We ran r2SCAN meta-GGA on orthorhombic Ag2SiSeTe2 [Cmc21] (-1.6% biaxial strain in the (100) plane) and found that its directionally averaged hole effective mass (harmonic mean) is 0.584 m0, its ΔE vs. the undeformed cell is 2.752 meV atom⁻¹ and its average of the two in-plane principal stresses (tension taken as positive) is -0.940 GPa. We ran PET-OMat-S (machine-learned potential) on tetragonal Sc2InBSb4 [P-4m2] and found that its ΔHf is 0.08 eV per atom. We ran r2SCAN meta-GGA on orthorhombic ZrZnCu2Se4 [Aem2] and found that its ΔHf is -0.70 eV per atom. When rhombohedral CdBaS2O8 [R-3] is calculated with MACE-MPA-0 (machine-learned potential), the bulk modulus B0 is 45 GPa.